Calculated properties

| compound | symmetry | functional | result |
|---|---|---|---|
| tetragonal SrCa2MgRh | No. 123 | r2SCAN | electric field gradient Vzz at Sr -0.64 ×10²¹ V/m²; Sr-site field-gradient asymmetry parameter 0.00; modulus of the strontium nuclear quadrupole coupling e²Qq/h 4.75 MHz; highest pure quadrupole resonance frequency of strontium 0.792 MHz; electric field gradient Vzz at Ca -4.21 ×10²¹ V/m²; Ca-site field-gradient asymmetry parameter 0.14 |
| AsIF3 | Pc | r2SCAN+rVV10 | modulus of the iodine nuclear quadrupole coupling e²Qq/h 1568 MHz; highest pure quadrupole resonance frequency of iodine 461 MHz |